crystal, space group, system, functional, remark, fault energy [mJ/m²]
Ir, Fm-3m, "ISF lying in the (111) plane, ε_∥ = −2% (biaxial, in-plane, tension positive)", LDA on r2SCAN geometries, not checked against measurements, 412